DFT results

## ordered AlAs0.6Sb0.4 in Imm2, #44, at the lattice parameters of Ga5As3Sb2
HSE06 results
theoretical E_g (direct): 1.364 eV

## Hf2ZrRh in P4/mmm, #123
HSE06 results
remark: doubtful: it includes the strain energy of another functional's geometry
formation enthalpy: -0.50 eV per atom

## Ca2BiI in R-3m
PET-OMAD-S (machine-learned potential) results
isotropic shear modulus μ (Hill approximation): 13.71 GPa
E_Hill: 34.76 GPa
second-order elastic constant C11: 47.43 GPa
second-order elastic constant C12: 16.89 GPa
second-order elastic constant C13: 16.08 GPa
second-order elastic constant C33: 34.62 GPa

## SnPtO4 in P2/m, #10
r²SCAN results
V/N: 11.6 Å³/atom

## HgAlSF in P3m1, #156
r²SCAN+D3(BJ) results
remark: without LO-TO splitting
maximum zone-center phonon frequency (no LO-TO splitting): 860 cm^-1

## Ag2CdPbO4 in I-42m
LDA results
density of states N(E) averaged over approximately E_F ± 0.2 eV: 0.346 states/eV per atom

## LiY2AuO2Te2 in P-4m2, #115, ε_[100] = +2.4%, uniaxial
LDA results
frequency of the lowest Γ-point optical mode (negative values denote imaginary frequencies): 36.53 cm^-1

## YInGe2O7 in C2, +2% biaxial strain in the (001) plane
HSE06 results
theoretical band gap: 4.58 eV

## rock-salt TlBr
PBEsol results
ε_s: 18.6
measured: TlBr (BCC, Pm-3m): static permittivity 29.8 (300 K)

## NbRhCo2Ni2 in Imm2, #44
MS1 results
remark: doubtful: it includes the strain energy of another functional's geometry
mixing enthalpy with respect to F-43m NbRhNi4 and F-43m NbRhCo4: 3.156 meV atom⁻¹

## OsCu5 in Cmmm, #65
PBEsol results
remark: without LO-TO splitting
maximum zone-center phonon frequency (no LO-TO splitting): 250 cm^-1

## Sr2OBrI in C2/m
SevenNet-l3i5 (machine-learned potential) results
remark: without LO-TO splitting
maximum zone-center phonon frequency (no LO-TO splitting): 445 cm^-1